DFT results

Crystal  Space group  Theory  Remark  Mixing energy relative to ZrTaCo₄ and ZrTaNi₄ in the F4̄3m structure [meV per atom]
ZrTaCo2Ni2  Imm2  LDA  doubtful: it includes the strain energy of another functional's geometry  -3.884